1. RbInF2Cl2 (P4/mmm): GGA-PBEsol S-wave velocity of the polycrystalline material 2.281 km/s, Debye temperature ΘD from the average sound velocity 262.9 K
2. ordered MgAgGaSe1.5S1.5 (P1): PET-OMat-S (machine-learned potential) S-wave velocity of the polycrystalline material 2.042 km/s, Debye temperature ΘD from the average sound velocity 235.8 K
3. Ca1 Cu2 Se2 Si1 Te2 (C2): GGA-PBEsol (remark: doubtful: it relaxed to a cell whose proportions differ from the given one's by over 8%) S-wave velocity of the polycrystalline material 1.745 km/s, Debye temperature ΘD from the average sound velocity 201.8 K
4. TiCuAl2 (I-4m2): HSEsol S-wave velocity of the polycrystalline material 3.556 km/s, Debye temperature ΘD from the average sound velocity 484.0 K
5. Cd4AsP7 (P2): PET-OMAD-S (machine-learned potential) S-wave velocity of the polycrystalline material 2.390 km/s, Debye temperature ΘD from the average sound velocity 282.2 K
6. Pb3Si4Ge (Pm): PET-MAD-S 1.6 (machine-learned potential) S-wave velocity of the polycrystalline material 1.961 km/s, Debye temperature ΘD from the average sound velocity 216.4 K
7. Ge7 Pb1 Si1 Sn1 (Cm): MACE-MPA-0 (machine-learned potential) S-wave velocity of the polycrystalline material 2.178 km/s, Debye temperature ΘD from the average sound velocity 245.8 K
8. ordered CuGaSe0.5S1.5 (C2): PET-OMat-S (machine-learned potential) S-wave velocity of the polycrystalline material 2.696 km/s, Debye temperature ΘD from the average sound velocity 330.6 K